| Compound | Space group | Case | Functional | Remark | Result |
|---|---|---|---|---|---|
| CeC3O6H3 | R3m, #160 | - | GGA-PBEsol | - | density of states within about 0.4 eV of the Fermi level 0.506 states/eV per atom; spin polarisation near the Fermi level 93.04 %; largest spin moment on one atom 0.925 μB |
| CdI2-type TiTe2 | - | Ge_Ti, doped with 5.56% germanium | LDA | - | density of states within about 0.4 eV of the Fermi level 0.525 states/eV per atom |
| YCu3Al2 | P6/mmm, #191 | neutral Va_Cu, relative to the pure elements, supercell of 36 atoms | GGA-PBEsol | - | formation energy 1.52 eV |
| Pt5Au4 | I4/mmm, #139 | neutral Pt_Au, 27-atom simulation cell, Pt-rich chemical potentials | HSE | doubtful: it includes the strain energy of another functional's geometry | formation energy 0.23 eV |
| La3Si2C2 | I4/mmm | (100) surface, 7.6 Å film | LDA | doubtful: it includes the strain energy of another functional's geometry | surface energy 1.26 J/m2 |
| AlGa7P4As4 | P-1, #2 | - | GGA-PBEsol | - | mean distance from Ga to its 6 nearest neighbours 2.610 Å |
| Hf4Nb2Al3C3 | C2/c | Zn substituting for Al (site 2 of 2), 1 in 6 | GGA-PBEsol | doubtful | substitution energy 0.59 eV |
| Ca2YAu2AgIn3 | Cm | Cd substituting for Ca, 1 in 6 | r2SCAN+SOC | - | density of states within about 0.4 eV of the Fermi level 0.436 states/eV per atom |
| BaScTe3 | C2/m, #12 | (0 0 1) surface, film 8.1 angstroms in thickness | WC | doubtful: it includes the strain energy of another functional's geometry | surface energy 0.48 J/m2 |
| HfV2O7 | Pa-3, #205 | Ge_V, 1 in every 8 substituted | SCAN+rVV10 | doubtful: it includes the strain energy of another functional's geometry | substitution energy 5.50 eV |
| Ba3P2O8 | R-3m | Sc substituting for Ba (6-fold site), 8.33% Sc | HSE | - | net spin moment of the cell 1 μB |
| TiNbWAl5 | P4/mmm, #123 | Fe_W, 1 in every 4 substituted | GGA-PBEsol | - | density of states within about 0.4 eV of the Fermi level 0.531 states/eV per atom; spin polarisation near the Fermi level -6.86 %; net spin moment of the cell 3.542 μB; largest spin moment on one atom 2.616 μB |